Computed values

According to HSE12s, Sn substituting for Ga in LaZn5Ga2 in Immm (1 in 8) has a density of states N(E) averaged over approximately E$_{F}$ ± 0.4 eV of 0.228 states/eV per atom.
At the DFT-PBEsol level, a (10$\bar{1}$0)-oriented surface of hexagonal Ca$_{2}$Pd$_{6}$Sb$_{3}$ in P$\bar{6}$2m, hexagonal (19.7 Å film) shows a vacuum work function of 3.82 eV.